Within r2SCAN, AuAgCu2 (110) (Pmmm) (thickness t = 8.8 Å) is found to have a mean nearest-neighbor separation of 2.616 Å, a separation of the film's two opposite outermost atomic planes of 6.936 Å and a minimum distance between any two atoms of 2.562 Å.
A (101) film of Mg3AuAg2 (about 9 Å thick ({310} on the underlying cubic axes), with Cu for the outermost Ag) was studied in PBEsol, where its mean nearest-neighbor separation equals 2.724 Å, its thickness d from the bottommost to the topmost atom equals 8.029 Å and its distance from a substituted site to the nearest host atom in the film equals 2.570 Å.
The (11-20) surface of KCuTe (P-6m2) (6.6 Å film) was studied in HSE06, where its mean nearest-neighbor separation equals 2.764 Å, its separation of the film's two opposite outermost atomic planes equals 4.782 Å and its minimum distance between any two atoms equals 2.438 Å.
Within PBEsol, RbBi2Br7 (010) (P-1) (thickness t = 9.1 Å) is found to have a mean nearest-neighbor separation of 2.837 Å, a separation of the film's two opposite outermost atomic planes of 8.611 Å and a minimum distance between any two atoms of 2.677 Å.
The (100) surface of LaAg4Al2 (I4/mmm) (7.0 Å film) was studied in r2SCAN, where its mean nearest-neighbor separation equals 2.777 Å, its separation of the film's two opposite outermost atomic planes equals 6.136 Å and its minimum distance between any two atoms equals 2.706 Å.
Within r2SCAN, the (100) surface of TiVN (P4/nmm) (4.5 Å film) is found to have a mean nearest-neighbor separation of 1.959 Å, a separation of the film's two opposite outermost atomic planes of 2.942 Å and a minimum distance between any two atoms of 1.866 Å.
A film with its surfaces parallel to the (110) planes of MgIr4 (parent-cubic {210} orientation, thickness of about 13 Å, with replacement of the outermost iridium by ruthenium) was studied in PBEsol, where its mean nearest-neighbor separation equals 2.598 Å, its thickness d from the bottommost to the topmost atom equals 11.60 Å and its distance from a substituted site to the nearest host atom in the film equals 2.516 Å.
NbAu2 (001) (Cmcm) (thickness t = 12.0 Å) was studied in r2SCAN, where its mean nearest-neighbor separation equals 2.790 Å, its separation of the film's two opposite outermost atomic planes equals 9.827 Å and its minimum distance between any two atoms equals 2.690 Å.
TaSi2C3 (100) (I-4m2) (thickness t = 4.8 Å) was studied in r2SCAN, where its mean nearest-neighbor separation equals 1.889 Å, its separation of the film's two opposite outermost atomic planes equals 3.558 Å and its minimum distance between any two atoms equals 1.791 Å.
anatase-type zirconium dioxide (110) (I4_1/amd) (thickness t = 5.7 Å) was studied in r2SCAN, where its mean nearest-neighbor separation equals 1.969 Å, its separation of the film's two opposite outermost atomic planes equals 4.599 Å and its minimum distance between any two atoms equals 1.947 Å.
Within r2SCAN, the (110) surface of Ca4PdAg (P4/mcc) (10.4 Å film) is found to have a mean nearest-neighbor separation of 3.051 Å, a separation of the film's two opposite outermost atomic planes of 9.960 Å and a minimum distance between any two atoms of 2.891 Å.
Within r2SCAN, NbAu4 (110) (I4/m) (thickness t = 9.0 Å) is found to have a mean nearest-neighbor separation of 2.789 Å, a separation of the film's two opposite outermost atomic planes of 7.939 Å and a minimum distance between any two atoms of 2.768 Å.
Within r2SCAN, Ti5CN4 (110) (I4/mmm) (thickness t = 8.4 Å) is found to have a mean nearest-neighbor separation of 2.036 Å, a separation of the film's two opposite outermost atomic planes of 6.576 Å and a minimum distance between any two atoms of 1.944 Å.
The (100) surface of GdMn2Si2 (I4/mmm) (7.7 Å film) was studied in PBEsol, where its mean nearest-neighbor separation equals 2.448 Å, its separation of the film's two opposite outermost atomic planes equals 5.862 Å and its minimum distance between any two atoms equals 2.306 Å.
The (10-10) surface of MgHf2Ni4Al (P-3m1) (10.7 Å film) was studied in r2SCAN, where its mean nearest-neighbor separation equals 2.449 Å, its separation of the film's two opposite outermost atomic planes equals 9.374 Å and its minimum distance between any two atoms equals 2.366 Å.
V4N3 (100) (I4/mmm) (thickness t = 8.1 Å) was studied in r2SCAN, where its mean nearest-neighbor separation equals 1.955 Å, its separation of the film's two opposite outermost atomic planes equals 6.480 Å and its minimum distance between any two atoms equals 1.891 Å.